First-principles data

1. D022 NbAl3, Mg incorporated on the Nb sublattice, 1/9 substitution: HSE03 density of states within about 0.4 eV of the Fermi level 0.162 states/eV per atom
2. YC2 [C2/m], neutral vacancy on the C sublattice (next to 2 C), supercell of 24 atoms: LDA density of states within about 0.4 eV of the Fermi level 0.185 states/eV per atom